Crystal	Symmetry	System	Functional	Remark	A_dip(⁴⁷Ti) (A∥ = A_iso + 2A_dip) [MHz]
wurtzite AlN	P63mc	Ti on Al's site next to Y on Al's site, charge -1, spin 1, about Cs symmetry, nucleus: Ti with 5 N at 2.04 to 2.69 Å, part of the defect and with the most spin	hybrid DFT (HSE06)	transition-metal guests' couplings missed their lab check; the orbital term is left out, and may be large	-5.42